r2SCAN+rVV10 gives GaEt3 adsorbed on bare rutile SnO2(110) (undissociated, 0.78 molecules/nm²) (remark: partly dissociated, with a bond stretched by over 18%; the gap nearly closes, so it's sensitive to the cell and method; at best metastable, as a reacted form is lower in r2SCAN+rVV10) a shortest bond from adsorbate Ga to surface O of 1.90 Å, a largest change in Ga-C bond length on adsorption of 0.367 Å, a largest change in C-C bond length on adsorption of -0.049 Å and a largest change in C-H bond length on adsorption of -0.011 Å.